formula & space group & case & theory & remark & result \\
\hline
Hg$_2$NpO$_4$ (mercury neptunium oxide) & P-1 & T/K = 300 & r2SCAN+rVV10 & - & cubic-to-harmonic force ratio in percent at classical thermal displacements 16; percent of heat-carrying phonon scattering due to four-phonon processes 20; off-diagonal contribution to lattice thermal conductivity in percent 7 \\
Fe2ScSnO6 & P1 & - & r2SCAN+U and HSE06 & signs depend on the cell's orientation & piezoelectric stress coefficient e$_{31}$ 0.39 C m⁻²; piezoelectric stress coefficient e$_{32}$ 0.23 C m⁻²; piezoelectric stress coefficient e$_{33}$ 0.30 C m⁻²; piezoelectric stress coefficient e$_{34}$ -0.07 C m⁻²; piezoelectric stress coefficient e$_{35}$ 0.21 C m⁻²; piezoelectric stress coefficient e$_{36}$ -0.03 C m⁻² \\